Computed values

When Cl migration along the Σ5 (210)[001] symmetric tilt grain boundary in fcc Ag is calculated with r2SCAN meta-GGA (remark: this method missed its lab check), the energy of the substitutional Cl above the most stable state of Cl there is 0.00 eV, the energy of the pair of substitutional Cl and a vacancy on Ag sites above the most stable state of Cl there is 0.17 eV and the energy of the Cl interstitial or interstitialcy above the most stable state of Cl there is 0.35 eV. When migration of chlorine in the plane of the coincidence interface between Rh(111) and the Ti-terminated (111) face of TiN (near-coincidence 16:13 cell, rotated through 13.9°, TiN layer under -0.4% and -0.4% in-plane strain) is calculated with DFT (PBEsol) (remark: the same calculation in r2SCAN missed its lab check; an idealized interface), the energy of the substitutional Cl above the most stable state of Cl there is 0.05 eV, the energy of the pair of substitutional Cl and a vacancy on Rh sites above the most stable state of Cl there is 0.00 eV and the energy of the Cl interstitial or interstitialcy above the most stable state of Cl there is 1.57 eV.